In$_2$Mg$_2$SrBa [No. 164] by r²SCAN -> wavelength of the dip in R(λ) 560 nm, reflectivity at the dip wavelength 46 %
Ag3F4 [I4/mmm] by r²SCAN -> wavelength of the dip in R(λ) 620 nm, reflectivity at the dip wavelength 0.0 %
Y2PdAu [P4/mmm] by r²SCAN -> wavelength of the dip in R(λ) 400 nm, reflectivity at the dip wavelength 20 %
SnPtRh$_2$Sc$_4$ [No. 166] by r²SCAN -> wavelength of the dip in R(λ) 530 nm, reflectivity at the dip wavelength 30 %
Zn$_3$PtMg$_2$ [No. 166] by r²SCAN -> wavelength of the dip in R(λ) 480 nm, reflectivity at the dip wavelength 58 %
Bi$_2$IrZr$_4$ [No. 140] by r²SCAN -> wavelength of the dip in R(λ) 440 nm, reflectivity at the dip wavelength 40 %
Zn$_{23}$Y$_6$P [No. 225] by r²SCAN -> wavelength of the dip in R(λ) 480 nm, reflectivity at the dip wavelength 53 %
Sn$_2$PtSr$_2$ [No. 12] by r²SCAN -> wavelength of the dip in R(λ) 640 nm, reflectivity at the dip wavelength 42 %
IrLa$_2$B$_{10}$ [No. 55] by r²SCAN -> wavelength of the dip in R(λ) 470 nm, reflectivity at the dip wavelength 33 %
Zn$_{13}$Li [No. 226] by r²SCAN -> wavelength of the dip in R(λ) 580 nm, reflectivity at the dip wavelength 70 %
ZrHfC [No. 12] by r²SCAN -> wavelength of the dip in R(λ) 510 nm, reflectivity at the dip wavelength 30 %
CuRh$_6$Sc$_5$ [No. 71] by r²SCAN -> wavelength of the dip in R(λ) 430 nm, reflectivity at the dip wavelength 38 %
PtV$_2$N [No. 166] by r²SCAN -> wavelength of the dip in R(λ) 630 nm, reflectivity at the dip wavelength 62 %
LiBaAgAs2 [I-4m2] by r²SCAN -> wavelength of the dip in R(λ) 440 nm, reflectivity at the dip wavelength 34 %
Zn$_4$Ca$_3$Sr [No. 123] by r²SCAN -> wavelength of the dip in R(λ) 660 nm, reflectivity at the dip wavelength 48 %
AlNi$_3$Y$_2$ [No. 194] by r²SCAN -> wavelength of the dip in R(λ) 720 nm, reflectivity at the dip wavelength 59 %
Ca$_3$Ge$_5$ [No. 189] by r²SCAN -> wavelength of the dip in R(λ) 700 nm, reflectivity at the dip wavelength 43 %
HgTl [Pm-3m] by r²SCAN -> wavelength of the dip in R(λ) 500 nm, reflectivity at the dip wavelength 24 %
Pd$_4$La$_2$As$_3$Te [No. 115] by r²SCAN -> wavelength of the dip in R(λ) 560 nm, reflectivity at the dip wavelength 43 %
Ba2Bi3 [P4/mbm] by r2SCAN+rVV10 -> wavelength of the dip in R(λ) 480 nm, reflectivity at the dip wavelength 41 %
nickeline (NiAs) by r²SCAN -> wavelength of the dip in R(λ) 400 nm, reflectivity at the dip wavelength 31 %
Ru$_2$Sc$_2$Y [No. 127] by r²SCAN -> wavelength of the dip in R(λ) 440 nm, reflectivity at the dip wavelength 53 %
VHfCAs [No. 186] by r²SCAN -> wavelength of the dip in R(λ) 540 nm, reflectivity at the dip wavelength 44 %
La7Al [Fm-3m] by r²SCAN -> wavelength of the dip in R(λ) 690 nm, reflectivity at the dip wavelength 71 %
Ga$_2$ZnAu$_2$Y [No. 164] by r²SCAN -> wavelength of the dip in R(λ) 430 nm, reflectivity at the dip wavelength 46 %
ZnPtCaGe$_2$ [No. 119] by r²SCAN -> wavelength of the dip in R(λ) 690 nm, reflectivity at the dip wavelength 39 %
Zn$_2$Cu$_2$CaSr [No. 164] by r²SCAN -> wavelength of the dip in R(λ) 520 nm, reflectivity at the dip wavelength 67 %
Ti3Mo2Zn [Cmmm] by r²SCAN -> wavelength of the dip in R(λ) 400 nm, reflectivity at the dip wavelength 51 %
Ca2PdGe3 [Fmmm] by r²SCAN -> wavelength of the dip in R(λ) 430 nm, reflectivity at the dip wavelength 42 %
Cu$_3$PtHf$_2$ [No. 99] by r²SCAN -> wavelength of the dip in R(λ) 400 nm, reflectivity at the dip wavelength 44 %
Ir$_2$Zr$_3$ [No. 164] by r²SCAN -> wavelength of the dip in R(λ) 400 nm, reflectivity at the dip wavelength 37 %
RuFeCrGe [No. 216] by r²SCAN -> wavelength of the dip in R(λ) 500 nm, reflectivity at the dip wavelength 55 %